Calculated properties

Task: estimate the LDA against the same mixture result for hexagonal BiSr (space group P6₃/mmc, #194) (compare: mixture).
Answer: E(compound) − E(competing-phase mixture) in DFT-LDA 22 meV atom⁻¹

Q: What does r2SCAN give for triclinic HfLuO₃F (space group P1̄, #2)?
A: The magnetization M is 0.00 μB per atom.

Task: estimate the r²SCAN with spin-orbit coupling result for triclinic In₂CuSe₃Br (space group P1, #1).
Answer: r²SCAN single-axis weight of the spin polarisation at the bottom of the conduction band 78 %, conduction-band-edge spin splitting calculated with r²SCAN 1 meV, fraction of the valence-band-edge spin texture along a single axis (r2SCAN) 89 %, r2SCAN spin splitting at the valence band maximum 14 meV and Rashba coupling strength αR at the bottom of the conduction band in r2SCAN 0.19 eV Å

Task: estimate the HSE06 result for monoclinic Hf₇O₁₀F₈ (space group P2₁/m, #11).
Answer: calculated bandgap energy 5.86 eV

Task: estimate the r²SCAN, of the electrons alone, at long wavelengths result for monoclinic TlAsTe₂ (space group Cc, #9).
Answer: optical index n 3.540 and birefringence δ 0.540

Q: What does r²SCAN+rVV10 give for tetragonal CrBaO₃ (space group P4/mmm, #123)?
A: The formation enthalpy is -2.67 eV/atom.

Q: What does HSE06, on the structure from r²SCAN give for monoclinic sodium wolframate (space group C2/c, #15)?
A: The HSE06 electronic dielectric constant is 3.11.

Task: estimate the r²SCAN+rVV10 result for monoclinic SiTeS (space group Cc, #9).
Answer: electron DOS mass 1.84 m_0, m*e along the lightest axis 0.47 m_0, heaviest principal electron mass 1.09 m_0, energy separation to the next conduction band at the CBM 0.23 eV, hole density-of-states effective mass 0.73 m_0 and mh* along the lightest direction 0.51 m_0